Calculated properties

| crystal | system | theory | remark | energy of the adsorbed products relative to the separated reactants [eV] |
|---|---|---|---|---|
| bare TiN(100) | reaction Mo(cht)(CO)3 → Mo(cht)(CO)2* + CO* (Mo(cht)(CO)3 = tricarbonyl(cycloheptatriene)molybdenum) at a full inhibitor layer of 3-hexyne (bound by hexyne → C6H9* + ½ H2; 2.8 per nm²), 1.78 nm² cell | optB88-vdW//r²SCAN+rVV10 | not checked against measurements | 0.89 |
| amorphous HfO2 with 6.7 OH per 100 Å² of surface | reaction [C2H3O2]* + Hf(NO3)4 → NO3* + [C2H3O2]Hf(NO3)3* at a full inhibitor layer of acetic acid (bound by AcOH + OH* → C2H3O2* + H2O; 6.7 per nm²), less one molecule per cell,, slab cell with a surface area of 1.19 nm² | r²SCAN+rVV10 | not checked against measurements; one patch of a glass that a learned potential made | -0.73 |